Computed values

Sc7Pt2S2 (space group Imm2) | r²SCAN (remark: the magnetic order is undecided) | max. atomic moment 0.10 μ_B | μ_0M_s 0.03 T | unsigned degree of spin polarisation at EF 2 %
ScNbNi6 (space group P63/mmc) | r²SCAN | atomic volume 12.1 Å³ per atom
Y5Ag2Sb (space group I4/mcm) | r2SCAN+rVV10 | formation energy from the elements -0.52 eV atom⁻¹
LiNdTiO4 (space group P4/nmm), neutral oxygen monovacancy, O-rich | r²SCAN | E_form 5.94 eV
AuGa (space group Pnma) | PBEsol | formation energy from the elements -0.25 eV atom⁻¹
Al2CO (space group R-3m), phosphorus-for-oxygen substitution | a hydrogen-like model (on r2SCAN's band mass) (remark: a hydrogen-like estimate) | acceptor level position above Ev 0.07 eV | energy separation between the deepest defect level and the nearest band edge 0.07 eV
G-phase Zr6Ni7Al16 | r²SCAN | r2SCAN adsorption energy of H relative to that of CO 1.77 eV
FeCo6Al5 (space group Cmmm), neutral cobalt monovacancy, Co-rich | r²SCAN | E_form 1.52 eV
La3TlO (space group Pm-3m), (221) facet | r2SCAN+rVV10 | E_surf 1.20 J m-2
Mg2Al2Se3S2 (space group P-3m1), (0001) facet | r2SCAN+rVV10 | electron affinity (semilocal DFT) 3.09 eV | ionization energy (IE) calculated with a semilocal XC functional 5.07 eV
MgSnAsP (space group Cc), (021) facet | r²SCAN (remark: may be polar) | E_surf 0.76 J m-2
PrPt3Cu2 (space group P6/mmm) | RPBE | *CO adsorption energy ΔE from RPBE -1.58 eV
V6MnGa (space group R-3m), (02-21) facet | r²SCAN | E_surf 2.59 J m-2
Na3MoN3 (space group Cc), (010) facet | r²SCAN | VBM depth below vacuum 2.28 eV
Dy2InTe (space group P6_3/mmc) | r²SCAN | formation energy from the elements -0.99 eV atom⁻¹
Ag2HgSnTe2Se2 (space group C2), start: HSE06 | GW (G0W0@HSE06) | calculated VBM–CBM gap 0.57 eV